NiTeSe (P3m1), using the PdTeSe cell parameters by GGA-PBEsol → resistivity at 300 K 30.6 μΩ cm
W3Mo5 (Fmmm) by r²SCAN → resistivity at 300 K 5.6 μΩ cm
CoCuW2P4 (P-3m1) by GGA-PBEsol → resistivity at 300 K 32.5 μΩ cm
YScCSe (P63mc) by GGA-PBEsol (remark: doubtful) → resistivity at 300 K 98.7 μΩ cm
HfZr2O (Cmmm), using the HfTi2O cell parameters by r²SCAN → resistivity at 300 K 12.1 μΩ cm
LaSiAl (P63/mmc), using the LaGaAl cell parameters by GGA-PBEsol → resistivity at 300 K 36.4 μΩ cm
Sr3InO (Pm-3m) by r²SCAN → resistivity at 300 K 65.9 μΩ cm
V7Ru (Im-3m) by r²SCAN → resistivity at 300 K 35.5 μΩ cm
ScIrCu6 (Fm-3m) by GGA-PBEsol → resistivity at 300 K 47.9 μΩ cm
BaPd2Cu3 (P6/mmm), using the BaNi2Cu3 cell parameters by GGA-PBEsol → resistivity at 300 K 10.2 μΩ cm
L12 TiRh3 by r²SCAN → resistivity at 300 K 12.1 μΩ cm
La3RhAl3Ge2 (P-62m) by r²SCAN → resistivity at 300 K 66.2 μΩ cm
HfTiNS (R3m) by r²SCAN → resistivity at 300 K 38.8 μΩ cm
Zr2Ni2Si (Immm) by GGA-PBEsol → resistivity at 300 K 50.5 μΩ cm
RhCuAl6 (Cmmm) by GGA-PBEsol → resistivity at 300 K 10.0 μΩ cm
InLiSn (F-43m) by GGA-PBEsol → resistivity at 300 K 16.6 μΩ cm
RuPt2Zn (P4/mmm) by GGA-PBEsol → resistivity at 300 K 16.3 μΩ cm
Ta2NiAl3 (R-3m) by GGA-PBEsol → resistivity at 300 K 23.1 μΩ cm
Ca2Rh3As (R-3m) by r²SCAN → resistivity at 300 K 31.2 μΩ cm
ScHfPtZn (P4mm) by GGA-PBEsol → resistivity at 300 K 46.4 μΩ cm
Sc4Zn3Mg (R-3m) by GGA-PBEsol → resistivity at 300 K 41.1 μΩ cm
Ta2PtAl3 (P63/mmc) by r²SCAN → resistivity at 300 K 20.5 μΩ cm
Ba2Ag (R-3m) by GGA-PBEsol → resistivity at 300 K 62.0 μΩ cm
MgSc2Cd (Fm-3m), using the MgSc2In cell parameters by GGA-PBEsol → resistivity at 300 K 41.0 μΩ cm
Hf2TaNbC4 (Pmm2) by GGA-PBEsol → resistivity at 300 K 20.7 μΩ cm
Ta3Ru (Cmcm) by r²SCAN → resistivity at 300 K 12.8 μΩ cm
W2PtNi (Pmm2) by GGA-PBEsol → resistivity at 300 K 16.8 μΩ cm
Ti3AlN2 (P63/mmc) by GGA-PBEsol → resistivity at 300 K 53.9 μΩ cm
Ti3VC2N2 (Cmmm) by r²SCAN → resistivity at 300 K 28.2 μΩ cm
Mg6LaSc (P4/mmm) by r²SCAN → resistivity at 300 K 20.9 μΩ cm
HfIrCu2 (P4/mmm) by GGA-PBEsol → resistivity at 300 K 25.8 μΩ cm
TiCuAl2 (P4/mmm) by r²SCAN → resistivity at 300 K 10.9 μΩ cm